DFT results

CrAl4 (space group I4/m) was studied in HISS, where its computed electronic band gap equals 0.00 eV.
Within r2SCAN0, In(Al) (next to 4 As) in GaAl3P2As2 (space group P-4m2) (1/12 substitution) is found to have a computed width of the largest electronic gap close to EF of 2.974 eV and a computed energy separation between the highest filled and lowest empty states of 2.974 eV.
Within rVV10, a two-dimensional (2D) nanosheet of ordered In0.75Ga0.25Se (space group Cm) (2-layer stack) (remark: doubtful) is found to have an ionization potential (IP) of 5.65 eV.
V(H)× in Cs2NaMnH6 (space group P-3m1) (calculated in a cell of 30 atoms) was studied in GAM, where its total magnetic moment per cell equals 13 Bohr magnetons and its largest local spin magnetic moment μ_spin equals 4.117 Bohr magnetons.
HfTa2N (space group P4/nmm) was studied in hybrid DFT (HSE06), where its density of states within about 0.4 eV of the Fermi energy equals 0.469 states/eV per atom.
Within optB88-vdW, Au substituting for Si (site 2 of 3) in Nb5Si3 (space group Fmmm) (1 in 12) is found to have a density of states within about 0.4 eV of the Fermi energy of 0.415 states/eV per atom.
Within DFT-LDA, Ti(V) (site 1 of 3) in V5Rh4Pd (space group P4/mmm) (20% Ti-doped) is found to have a density of states within about 0.4 eV of the Fermi energy of 1.134 states/eV per atom.
Ta6CrGa (space group Pm-3) was studied in MACE-MPA-0 (machine-learned potential), where its compression modulus equals 140 GPa.
V(As)× (4-fold site) in NaBe4As3 (space group R-3m) (calculated in a cell of 32 atoms) was studied in hybrid DFT (HSE06), where its computed width of the largest electronic gap close to EF equals 0.582 eV and its computed energy separation between the highest filled and lowest empty states equals 0.000 eV.
Zr2Ru3PdSi3 (space group Amm2) was studied in optPBE-vdW (remark: doubtful: it includes the strain energy of another functional's geometry), where its ΔEf equals -0.69 eV/atom.
Within DFT (r2SCAN), Sr2CaMoN4 (space group Pmn21) is found to have a computed width of the largest electronic gap close to EF of 2.443 eV and a computed energy separation between the highest filled and lowest empty states of 2.443 eV.
CaMgAgGa (space group F-43m) was studied in PET-OMAD-S (machine-learned potential), where its atomic volume equals 20.7 Å3/atom.
Within PET-OMAD-S (machine-learned potential), In6Al4P7NAs2 (space group Pm) is found to have a maximum zone-centre phonon frequency ω_max of the modelled cell of 507.5 1/cm.
A neutral Ba-on-Nb antisite in Ba3Nb4O12 (space group Im-3m) (38-atom cell) was studied in hybrid DFT (HSE06), where its density of states within about 0.4 eV of the Fermi energy equals 0.074 states/eV per atom.
A neutral Zr vacancy (4-fold site) in Zr4CuN2 (space group P21/m) (28-atom cell, from the pure elements) was studied in N12 (remark: doubtful: it includes the strain energy of another functional's geometry), where its formation energy equals 5.01 eV.
Within HSE06+D3, a two-dimensional (2D) nanosheet of ZnAs2F12 (space group P-1) (1-layer-thick film) is found to have a mean NN distance of 1.761 Å, a z_max − z_min of the atomic positions of 6.892 Å, a unit cell dimension a of 4.950 Å and a cell parameter along the b axis of 5.238 Å.
Se(O) (4-fold site) in 6H-Ba4Ta2O9 (space group P63/m) (1/18 substitution) was studied in DFT (r2SCAN), where its substitution energy E_sub equals 2.46 eV.
Fe substituting for Ta in L12 TaRh3 (space group Pm-3m) (1 in 8) was studied in DFT (r2SCAN), where its unit cell dimension a equals 3.855 Å, its average distance from the impurity site to the 12 nearest atoms equals 2.718 Å and its relative change in mean atomic volume equals -0.656 %.
Zn3Cd3SnGe5As12 (space group P1) was studied in DFT (PBEsol), where its ΔEf equals -0.08 eV/atom.
A neutral Nb-on-Al antisite (next to 4 Al, 2 Nb and 6 Ti) in Ti2NbCo2Al3 (space group Pmm2) (32-atom cell) was studied in PBEsol+DMFT, where its largest long-lived d-shell local moment in the paramagnetic state equals 0.441 Bohr magnetons and its largest equal-time local magnetic moment of any d shell equals 1.746 Bohr magnetons.
A two-dimensional (2D) nanosheet of Al2Si2P3Br3 (space group P31m) (3-layer stack) was studied in sX-LDA, where its computed minimum direct energy gap equals 2.611 eV.
Within hybrid DFT (HSE06), the (010) surface of Ti2Ta2Zn (space group Fmmm) (6.5-Å-thick slab) (remark: doubtful: it includes the strain energy of another functional's geometry) is found to have a γ_surf of 2.13 J m-2.
Within DFT (PBEsol), the (001) surface of Pt2Ag3 (space group I4/mmm) (10.3-Å-thick slab) is found to have a work function Φ of 4.66 eV.
Within DFT (PBEsol), a neutral Al vacancy in Zn3Al (space group P4/mmm) (32-atom cell) is found to have a density of states within about 0.4 eV of the Fermi energy of 0.281 states/eV per atom.